We ran DFT-HSE06 on the (110) surface of MgAuIn (F-43m) (4.5 Å film) and found that its density of states within about 0.2 eV of the Fermi level is 0.551 states/eV per atom.

When a neutral Pt vacancy (site 1 of 3) in MnPt7 (I4/mmm) (32-atom cell) is calculated with HSE03, the density of states within about 0.4 eV of the Fermi level is 0.798 states/eV per atom, the spin polarisation near the Fermi level is -3.73 % and the largest spin moment on one atom is 4.456 μB.

We ran rVV10 on a freestanding sheet of monoclinic ZrHfS2Se2 (#12) (2-layer) and found that its hole mass (harmonic mean over directions) is 0.227 m_e.

We ran SevenNet-0 (machine-learned potential) on the (0 1 0) surface plane of orthorhombic Ni5MgP2 (#71) (15.9-Å-thick slab) and found that its surface energy is 1.5 J/m2.

We ran DFT-PBEsol on Ge substituting for Al (site 3 of 4) in TiCo2Ni3Al4 (P4mm) (1 in 16) and found that its density of states within about 0.4 eV of the Fermi level is 0.668 states/eV per atom.

We ran HISS on the (11-20) surface plane of hexagonal TiZr2HfN4 (#187) (7.7-Å-thick slab) and found that its density of states within about 0.2 eV of the Fermi level is 0.299 states/eV per atom.

When tetragonal Zn2HgMgSe4 (#121) is calculated with DFT-r2SCAN, the volume is 25 Å³/atom.

When a freestanding sheet of SnTiSSe3 is calculated with DFT-HSE06 (remark: doubtful), the work function is 6.1 eV.